H2O2 oxidation of the Ge–Ge linkage of Ge(GeH3)F2-GeH3 (a molecular model of germanium) in water, 3 more waters included explicitly, 1 mol dm⁻³ etchant, oxidation proceeds stepwise by PBE0-D3(BJ)/SMD//B3LYP-D4 (remark: this method missed its lab check; the change with temperature is unreliable; ωB97M-V's barriers for Ge and SiGe are far above those from measured etch rates) → log10 k (Eyring, per bond, k in s⁻¹, 80 °C, 1 M etchant) -4.5